Relaxed structures from a DFT study of CH3 adsorbed on Ir(211) precovered with 1.6 (MeCp) per nm²

They can include metastable forms and reference structures, such as a clean host or a free molecule. Learned potentials proposed many of the starting structures, and made any amorphous part.

A slab (C19H24Ir120), relaxed in rev-vdW-DF2 with the first 60 atoms held:
163
Lattice="13.643 0 0 -2.7286 13.3674 0 0 0 25" pbc="T T F"
Ir 6.822 0 6
Ir -0.273 1.337 6
Ir 6.276 2.674 6
Ir -0.819 4.01 6
Ir 5.73 5.347 6
Ir -1.364 6.684 6
Ir 5.184 8.02 6
Ir -1.91 9.357 6
Ir 4.639 10.694 6
Ir -2.456 12.031 6
Ir 2.183 0.446 6.788
Ir 8.732 1.782 6.788
Ir 1.637 3.119 6.788
Ir 8.186 4.456 6.788
Ir 1.091 5.792 6.788
Ir 7.64 7.129 6.788
Ir 0.546 8.466 6.788
Ir 7.094 9.803 6.788
Ir 0 11.139 6.788
Ir 6.549 12.476 6.788
Ir 11.187 0.891 7.575
Ir 4.093 2.228 7.575
Ir 10.642 3.565 7.575
Ir 3.547 4.901 7.575
Ir 10.096 6.238 7.575
Ir 3.002 7.575 7.575
Ir 9.55 8.912 7.575
Ir 2.456 10.248 7.575
Ir 9.004 11.585 7.575
Ir 1.91 12.922 7.575
Ir 0 0 8.363
Ir 6.549 1.337 8.363
Ir -0.546 2.674 8.363
Ir 6.003 4.01 8.363
Ir -1.091 5.347 8.363
Ir 5.457 6.684 8.363
Ir -1.637 8.02 8.363
Ir 4.912 9.357 8.363
Ir -2.183 10.694 8.363
Ir 4.366 12.031 8.363
Ir 9.004 0.446 9.151
Ir 1.91 1.782 9.151
Ir 8.459 3.119 9.151
Ir 1.364 4.456 9.151
Ir 7.913 5.792 9.151
Ir 0.819 7.129 9.151
Ir 7.367 8.466 9.151
Ir 0.273 9.803 9.151
Ir 6.822 11.139 9.151
Ir -0.273 12.476 9.151
Ir 4.366 0.891 9.938
Ir 10.914 2.228 9.938
Ir 3.82 3.565 9.938
Ir 10.369 4.901 9.938
Ir 3.274 6.238 9.938
Ir 9.823 7.575 9.938
Ir 2.729 8.912 9.938
Ir 9.277 10.248 9.938
Ir 2.183 11.585 9.938
Ir 8.732 12.922 9.938
Ir 13.346 1.328 10.731
Ir 6.252 2.657 10.723
Ir 12.798 4.005 10.721
Ir 5.7 5.341 10.718
Ir 12.252 6.674 10.713
Ir 5.155 8.022 10.711
Ir 11.707 9.359 10.718
Ir 4.615 10.694 10.724
Ir 11.167 12.028 10.723
Ir 4.072 13.364 10.729
Ir 2.169 0.434 11.479
Ir 8.717 1.765 11.477
Ir 1.622 3.104 11.454
Ir 8.155 4.441 11.457
Ir 1.062 5.78 11.451
Ir 7.606 7.122 11.454
Ir 0.516 8.467 11.455
Ir 7.065 9.808 11.454
Ir -0.031 11.147 11.48
Ir 6.528 12.482 11.479
Ir 11.193 0.884 12.289
Ir 4.102 2.227 12.331
Ir 10.651 3.555 12.284
Ir 3.548 4.894 12.294
Ir 10.091 6.257 12.278
Ir 3.001 7.557 12.273
Ir 9.55 8.927 12.265
Ir 2.466 10.262 12.273
Ir 9.02 11.608 12.299
Ir 1.912 12.927 12.286
Ir 0.011 0.007 13.135
Ir 6.559 1.334 13.133
Ir -0.545 2.671 13.133
Ir 6 4.006 13.099
Ir 12.543 5.345 13.142
Ir 5.449 6.689 13.098
Ir -1.632 8.013 13.114
Ir 4.903 9.354 13.148
Ir 11.455 10.702 13.125
Ir 4.371 12.033 13.125
Ir 1.879 1.804 13.767
Ir 8.424 3.147 13.762
Ir 1.304 4.452 13.752
Ir 7.872 5.786 13.78
Ir 0.788 7.123 13.77
Ir 7.311 8.447 13.768
Ir 0.245 9.759 13.758
Ir 6.805 11.092 13.768
Ir 8.95 0.434 13.914
Ir -0.327 12.456 13.916
Ir 10.263 4.914 14.499
Ir 9.762 7.54 14.525
Ir 2.629 8.878 14.485
Ir 9.18 10.168 14.541
Ir 2.107 11.514 14.548
Ir 4.292 0.875 14.567
Ir 10.827 2.252 14.554
Ir 3.751 3.576 14.595
Ir 3.201 6.259 14.587
Ir 8.656 12.871 14.567
H 6.885 5.645 15.809
C 9.156 0.489 16.091
C -0.103 12.465 16.096
H 9.967 7.975 16.346
C 9.813 9.15 16.263
C 3.277 0.417 16.395
C 9.765 1.831 16.376
C 0.975 11.462 16.376
C 7.534 12.885 16.398
H 8.157 0.286 16.496
H -1.101 12.271 16.504
C 4.684 0.211 16.642
C 11.17 1.676 16.645
C 2.961 4.078 16.555
C 2.66 5.54 16.555
H 10.786 9.535 16.602
C 11.487 0.232 16.675
H 9.162 2.672 16.721
C 4.401 3.94 16.66
C 4.982 5.259 16.702
C 3.927 6.236 16.664
H 0.742 10.45 16.714
C 2.227 12.123 16.66
H 2.702 1.257 16.787
C 6.413 5.554 16.835
H 7.325 11.882 16.775
H 2.239 3.352 16.929
H 1.709 5.936 16.908
H 4.936 3.062 17.021
H 4.066 7.263 16.999
H 9.024 9.288 17.02
H 4.341 11.87 17.036
H 13.587 0.225 17.126
H 5.34 0.911 17.166
H 11.795 2.412 17.155
H 6.964 4.749 17.341
H 6.599 6.521 17.324
H 10.067 12.007 17.324
H 3.359 10.429 17.352
C 3.372 11.526 17.426
C 9.935 13.09 17.453
H 3.312 11.81 18.492
H 9.801 13.304 18.529

A slab (C19H24Ir120), relaxed in rev-vdW-DF2 with the first 60 atoms held:
163
Lattice="13.643 0 0 -2.7286 13.3674 0 0 0 25" pbc="T T F"
Ir 6.822 0 6
Ir -0.273 1.337 6
Ir 6.276 2.674 6
Ir -0.819 4.01 6
Ir 5.73 5.347 6
Ir -1.364 6.684 6
Ir 5.184 8.02 6
Ir -1.91 9.357 6
Ir 4.639 10.694 6
Ir -2.456 12.031 6
Ir 2.183 0.446 6.788
Ir 8.732 1.782 6.788
Ir 1.637 3.119 6.788
Ir 8.186 4.456 6.788
Ir 1.091 5.792 6.788
Ir 7.64 7.129 6.788
Ir 0.546 8.466 6.788
Ir 7.094 9.803 6.788
Ir 0 11.139 6.788
Ir 6.549 12.476 6.788
Ir 11.187 0.891 7.575
Ir 4.093 2.228 7.575
Ir 10.642 3.565 7.575
Ir 3.547 4.901 7.575
Ir 10.096 6.238 7.575
Ir 3.002 7.575 7.575
Ir 9.55 8.912 7.575
Ir 2.456 10.248 7.575
Ir 9.004 11.585 7.575
Ir 1.91 12.922 7.575
Ir 0 0 8.363
Ir 6.549 1.337 8.363
Ir -0.546 2.674 8.363
Ir 6.003 4.01 8.363
Ir -1.091 5.347 8.363
Ir 5.457 6.684 8.363
Ir -1.637 8.02 8.363
Ir 4.912 9.357 8.363
Ir -2.183 10.694 8.363
Ir 4.366 12.031 8.363
Ir 9.004 0.446 9.151
Ir 1.91 1.782 9.151
Ir 8.459 3.119 9.151
Ir 1.364 4.456 9.151
Ir 7.913 5.792 9.151
Ir 0.819 7.129 9.151
Ir 7.367 8.466 9.151
Ir 0.273 9.803 9.151
Ir 6.822 11.139 9.151
Ir -0.273 12.476 9.151
Ir 4.366 0.891 9.938
Ir 10.914 2.228 9.938
Ir 3.82 3.565 9.938
Ir 10.369 4.901 9.938
Ir 3.274 6.238 9.938
Ir 9.823 7.575 9.938
Ir 2.729 8.912 9.938
Ir 9.277 10.248 9.938
Ir 2.183 11.585 9.938
Ir 8.732 12.922 9.938
Ir 13.345 1.336 10.716
Ir 6.249 2.672 10.726
Ir 12.8 4.004 10.718
Ir 5.705 5.345 10.724
Ir 12.249 6.681 10.723
Ir 5.156 8.005 10.723
Ir 11.707 9.348 10.721
Ir 4.609 10.689 10.716
Ir 11.163 12.025 10.716
Ir 4.063 13.359 10.712
Ir 6.52 12.469 11.449
Ir 2.158 0.437 11.459
Ir 8.702 1.782 11.457
Ir 1.609 3.113 11.456
Ir 8.157 4.461 11.489
Ir 1.073 5.788 11.451
Ir 7.615 7.111 11.482
Ir 0.525 8.46 11.454
Ir 7.065 9.786 11.461
Ir -0.024 11.138 11.459
Ir 11.197 0.894 12.248
Ir 4.098 2.221 12.281
Ir 10.652 3.58 12.28
Ir 3.553 4.871 12.307
Ir 10.096 6.248 12.285
Ir 2.992 7.602 12.306
Ir 9.557 8.917 12.319
Ir 2.454 10.253 12.277
Ir 9.011 11.586 12.265
Ir 1.909 12.921 12.325
Ir 13.639 0.004 13.128
Ir 6.554 1.324 13.108
Ir 6.005 4.01 13.099
Ir 12.547 5.35 13.118
Ir -1.627 8.012 13.139
Ir 4.91 9.355 13.1
Ir -2.168 10.692 13.122
Ir 4.368 12.032 13.111
Ir 13.09 2.682 13.151
Ir 5.456 6.681 13.153
Ir 8.985 0.422 13.778
Ir 1.854 1.774 13.75
Ir 8.447 3.067 13.765
Ir 1.333 4.457 13.775
Ir 0.794 7.114 13.776
Ir 7.325 8.484 13.765
Ir 0.224 9.789 13.75
Ir 6.771 11.136 13.771
Ir -0.304 12.472 13.786
Ir 7.863 5.778 13.921
Ir 10.83 2.155 14.496
Ir 10.296 4.839 14.548
Ir 3.16 6.212 14.504
Ir 9.205 10.259 14.524
Ir 8.633 12.896 14.548
Ir 4.294 0.9 14.563
Ir 3.754 3.582 14.644
Ir 9.743 7.588 14.559
Ir 2.681 8.867 14.639
Ir 2.127 11.547 14.563
C 8.1 5.814 16.108
H 6.25 3.606 16.208
H 4.981 9.764 16.224
C 5.292 3.1 16.292
C 3.901 9.879 16.294
H 9.406 10.689 16.336
C 9.246 11.867 16.265
C 5.161 1.625 16.371
C 9.202 4.83 16.393
C 8.727 7.147 16.394
C 3.224 11.198 16.364
H 7.107 5.624 16.535
C 3.752 1.36 16.599
H 0.978 2.153 16.592
C 10.137 6.975 16.637
H -0.454 9.149 16.576
C 1.818 10.919 16.599
H 10.217 12.252 16.611
H 5.993 1.001 16.702
C 3.066 2.683 16.688
C 10.443 5.527 16.652
C 1.679 9.436 16.688
H 3.762 12.092 16.687
C 4.072 3.711 16.751
H 8.995 3.824 16.764
H 8.138 7.988 16.762
C 2.995 8.86 16.754
H 1.284 3.853 17.011
H -1.075 5.405 16.97
H 0.463 7.683 16.992
H 8.451 11.999 17.014
H 3.35 0.497 17.136
C 1.651 2.825 17.148
H 10.778 7.7 17.143
C 0.417 8.772 17.136
H 1.128 11.568 17.142
H 3.952 4.712 17.165
H 3.256 7.885 17.166
H 11.696 3.889 17.286
C 11.637 4.982 17.38
H 1.583 2.564 18.22
H 0.25 8.982 18.209
H 11.586 5.245 18.453

A slab (C19H24Ir120), relaxed in rev-vdW-DF2 with the first 60 atoms held:
163
Lattice="13.643 0 0 -2.7286 13.3674 0 0 0 25" pbc="T T F"
Ir 6.822 0 6
Ir -0.273 1.337 6
Ir 6.276 2.674 6
Ir -0.819 4.01 6
Ir 5.73 5.347 6
Ir -1.364 6.684 6
Ir 5.184 8.02 6
Ir -1.91 9.357 6
Ir 4.639 10.694 6
Ir -2.456 12.031 6
Ir 2.183 0.446 6.788
Ir 8.732 1.782 6.788
Ir 1.637 3.119 6.788
Ir 8.186 4.456 6.788
Ir 1.091 5.792 6.788
Ir 7.64 7.129 6.788
Ir 0.546 8.466 6.788
Ir 7.094 9.803 6.788
Ir 0 11.139 6.788
Ir 6.549 12.476 6.788
Ir 11.187 0.891 7.575
Ir 4.093 2.228 7.575
Ir 10.642 3.565 7.575
Ir 3.547 4.901 7.575
Ir 10.096 6.238 7.575
Ir 3.002 7.575 7.575
Ir 9.55 8.912 7.575
Ir 2.456 10.248 7.575
Ir 9.004 11.585 7.575
Ir 1.91 12.922 7.575
Ir 0 0 8.363
Ir 6.549 1.337 8.363
Ir -0.546 2.674 8.363
Ir 6.003 4.01 8.363
Ir -1.091 5.347 8.363
Ir 5.457 6.684 8.363
Ir -1.637 8.02 8.363
Ir 4.912 9.357 8.363
Ir -2.183 10.694 8.363
Ir 4.366 12.031 8.363
Ir 9.004 0.446 9.151
Ir 1.91 1.782 9.151
Ir 8.459 3.119 9.151
Ir 1.364 4.456 9.151
Ir 7.913 5.792 9.151
Ir 0.819 7.129 9.151
Ir 7.367 8.466 9.151
Ir 0.273 9.803 9.151
Ir 6.822 11.139 9.151
Ir -0.273 12.476 9.151
Ir 4.366 0.891 9.938
Ir 10.914 2.228 9.938
Ir 3.82 3.565 9.938
Ir 10.369 4.901 9.938
Ir 3.274 6.238 9.938
Ir 9.823 7.575 9.938
Ir 2.729 8.912 9.938
Ir 9.277 10.248 9.938
Ir 2.183 11.585 9.938
Ir 8.732 12.922 9.938
Ir 13.342 1.329 10.721
Ir 6.249 2.669 10.714
Ir 12.795 4.011 10.712
Ir 5.704 5.352 10.718
Ir 12.254 6.684 10.725
Ir 5.166 8.017 10.724
Ir 11.711 9.355 10.728
Ir 4.616 10.685 10.729
Ir 11.163 12.016 10.725
Ir 4.067 13.36 10.721
Ir 2.153 0.432 11.458
Ir 8.7 1.77 11.452
Ir 1.603 3.111 11.455
Ir 8.155 4.456 11.454
Ir 1.058 5.797 11.453
Ir 7.611 7.137 11.478
Ir 0.523 8.474 11.477
Ir 7.081 9.792 11.479
Ir -0.017 11.124 11.479
Ir 6.535 12.462 11.454
Ir 11.189 0.886 12.297
Ir 4.105 2.22 12.258
Ir 10.642 3.546 12.273
Ir 3.549 4.905 12.255
Ir 10.103 6.252 12.273
Ir 3.008 7.606 12.284
Ir 9.551 8.917 12.286
Ir 2.457 10.251 12.286
Ir 9.013 11.584 12.331
Ir 1.924 12.908 12.295
Ir 6.534 1.335 13.128
Ir 13.093 2.679 13.093
Ir 5.997 4.003 13.13
Ir 12.541 5.341 13.146
Ir 5.445 6.69 13.143
Ir -1.636 8.025 13.126
Ir 4.919 9.365 13.133
Ir -2.173 10.694 13.133
Ir 4.37 12.029 13.138
Ir 10.912 13.362 13.101
Ir 8.946 0.443 13.754
Ir 1.886 1.787 13.792
Ir 8.427 3.113 13.771
Ir 1.33 4.45 13.775
Ir 7.878 5.748 13.756
Ir 0.793 7.085 13.761
Ir 6.789 11.162 13.768
Ir -0.302 12.511 13.77
Ir 7.31 8.446 13.91
Ir 0.213 9.787 13.912
Ir 4.261 0.921 14.548
Ir 3.713 3.58 14.484
Ir 10.266 4.868 14.485
Ir 3.181 6.182 14.495
Ir 9.742 7.503 14.547
Ir 10.842 2.249 14.589
Ir 2.648 8.854 14.566
Ir 9.2 10.231 14.568
Ir 2.097 11.588 14.55
Ir 8.662 12.933 14.596
H 0.899 1.6 15.804
C 7.527 8.451 16.091
C 0.416 9.834 16.088
C 8.603 7.447 16.372
C 1.515 8.856 16.394
C 8.179 9.77 16.392
C 1.033 11.172 16.371
H 6.051 0.808 16.51
C 5.034 1.226 16.463
H 6.527 8.255 16.494
H -0.584 9.638 16.494
C 10.608 0.072 16.559
C 10.313 1.536 16.56
C 9.584 9.563 16.643
C 2.439 11.007 16.639
C 12.635 1.243 16.699
C 11.584 2.225 16.662
H 5.075 2.294 16.73
H 8.366 6.435 16.708
C 9.854 8.106 16.661
C 2.745 9.56 16.674
H 0.436 12.017 16.715
C 9.318 13.294 16.658
C 0.424 1.529 16.832
H 1.302 7.85 16.762
H 7.603 10.61 16.783
H 9.366 1.937 16.92
H 7.155 12.716 16.935
H 11.73 3.253 16.995
H 11.967 7.855 17.048
H 9.849 12.415 17.021
H 4.841 9.537 17.136
H 4.374 0.702 17.176
H 10.239 10.261 17.17
H 3.067 11.739 17.151
H 0.967 0.723 17.346
H 0.621 2.499 17.308
H 4.04 7.953 17.312
H 10.985 6.411 17.353
C 10.996 7.508 17.431
C 3.914 9.036 17.453
H 10.929 7.788 18.498
H 3.775 9.238 18.531

A slab (C19H24Ir120), relaxed in rev-vdW-DF2 with the first 60 atoms held:
163
Lattice="13.643 0 0 -2.7286 13.3674 0 0 0 25" pbc="T T F"
Ir 6.822 0 6
Ir -0.273 1.337 6
Ir 6.276 2.674 6
Ir -0.819 4.01 6
Ir 5.73 5.347 6
Ir -1.364 6.684 6
Ir 5.184 8.02 6
Ir -1.91 9.357 6
Ir 4.639 10.694 6
Ir -2.456 12.031 6
Ir 2.183 0.446 6.788
Ir 8.732 1.782 6.788
Ir 1.637 3.119 6.788
Ir 8.186 4.456 6.788
Ir 1.091 5.792 6.788
Ir 7.64 7.129 6.788
Ir 0.546 8.466 6.788
Ir 7.094 9.803 6.788
Ir 0 11.139 6.788
Ir 6.549 12.476 6.788
Ir 11.187 0.891 7.575
Ir 4.093 2.228 7.575
Ir 10.642 3.565 7.575
Ir 3.547 4.901 7.575
Ir 10.096 6.238 7.575
Ir 3.002 7.575 7.575
Ir 9.55 8.912 7.575
Ir 2.456 10.248 7.575
Ir 9.004 11.585 7.575
Ir 1.91 12.922 7.575
Ir 0 0 8.363
Ir 6.549 1.337 8.363
Ir -0.546 2.674 8.363
Ir 6.003 4.01 8.363
Ir -1.091 5.347 8.363
Ir 5.457 6.684 8.363
Ir -1.637 8.02 8.363
Ir 4.912 9.357 8.363
Ir -2.183 10.694 8.363
Ir 4.366 12.031 8.363
Ir 9.004 0.446 9.151
Ir 1.91 1.782 9.151
Ir 8.459 3.119 9.151
Ir 1.364 4.456 9.151
Ir 7.913 5.792 9.151
Ir 0.819 7.129 9.151
Ir 7.367 8.466 9.151
Ir 0.273 9.803 9.151
Ir 6.822 11.139 9.151
Ir -0.273 12.476 9.151
Ir 4.366 0.891 9.938
Ir 10.914 2.228 9.938
Ir 3.82 3.565 9.938
Ir 10.369 4.901 9.938
Ir 3.274 6.238 9.938
Ir 9.823 7.575 9.938
Ir 2.729 8.912 9.938
Ir 9.277 10.248 9.938
Ir 2.183 11.585 9.938
Ir 8.732 12.922 9.938
Ir 13.349 1.335 10.728
Ir 6.25 2.664 10.732
Ir 12.8 3.995 10.724
Ir 5.705 5.342 10.719
Ir 12.249 6.679 10.718
Ir 5.16 8.013 10.711
Ir 11.703 9.359 10.712
Ir 4.612 10.698 10.719
Ir 11.163 12.031 10.725
Ir 4.07 13.366 10.725
Ir 2.163 0.454 11.477
Ir 8.716 1.772 11.479
Ir 1.622 3.104 11.478
Ir 8.17 4.442 11.453
Ir 1.058 5.78 11.459
Ir 7.612 7.117 11.451
Ir 0.513 8.461 11.453
Ir 7.06 9.802 11.456
Ir -0.031 11.146 11.457
Ir 6.522 12.485 11.479
Ir 3.011 7.576 12.245
Ir 11.19 0.898 12.286
Ir 4.098 2.22 12.292
Ir 10.65 3.566 12.331
Ir 3.557 4.894 12.281
Ir 10.098 6.234 12.295
Ir 9.548 8.895 12.273
Ir 2.457 10.249 12.268
Ir 9.012 11.6 12.273
Ir 1.919 12.926 12.326
Ir 0.004 0.006 13.129
Ir 6.558 1.345 13.137
Ir -0.536 2.677 13.133
Ir 6.003 4.009 13.134
Ir 12.549 5.347 13.098
Ir 5.448 6.683 13.142
Ir 11.998 8.028 13.097
Ir 4.902 9.343 13.123
Ir 11.449 10.693 13.15
Ir 4.373 12.038 13.121
Ir 8.426 3.141 13.767
Ir 1.33 4.495 13.763
Ir 7.852 5.79 13.751
Ir 0.789 7.144 13.786
Ir 7.335 8.46 13.771
Ir 0.215 9.791 13.77
Ir 6.792 11.096 13.758
Ir -0.309 12.442 13.765
Ir 8.951 0.426 13.913
Ir 1.854 1.779 13.914
Ir 3.168 6.274 14.495
Ir 2.627 8.903 14.546
Ir 9.177 10.216 14.486
Ir 2.113 11.55 14.526
Ir 8.654 12.851 14.547
Ir 4.286 0.854 14.575
Ir 10.84 2.213 14.566
Ir 3.729 3.603 14.551
Ir 10.295 4.913 14.596
Ir 9.748 7.597 14.587
H -0.215 6.945 15.832
C 9.171 0.436 16.094
C 2.055 1.846 16.091
C 2.748 10.071 16.277
H 2.417 11.212 16.344
C 3.165 0.881 16.404
C 9.822 1.755 16.393
C 2.657 3.192 16.371
C 7.52 12.8 16.374
H 8.172 0.241 16.501
H 1.056 1.64 16.496
C 11.229 1.55 16.64
C 4.063 3.046 16.644
C 9.487 5.417 16.55
C 9.195 6.88 16.551
H 3.783 10.101 16.646
C 11.501 0.093 16.658
C 4.387 1.603 16.678
H 2.05 4.032 16.711
C 10.925 5.269 16.665
C 11.514 6.585 16.711
C 10.465 7.568 16.668
H 7.287 11.788 16.712
H 9.247 2.595 16.784
H 0.232 13.246 16.786
H 8.758 4.693 16.915
C -0.696 6.87 16.853
H 8.243 7.281 16.9
H 11.45 4.389 17.034
H 10.609 8.595 17.004
H 2.055 9.631 17.011
H 10.887 13.212 17.035
H 6.489 1.603 17.115
H 11.884 2.249 17.165
H 4.682 3.785 17.156
H 5.701 0.022 17.348
H -0.509 7.839 17.337
H -0.158 6.064 17.373
H 9.907 11.769 17.351
C 9.918 12.866 17.425
C 5.568 1.107 17.457
H 5.44 1.339 18.531
H 9.856 13.149 18.491
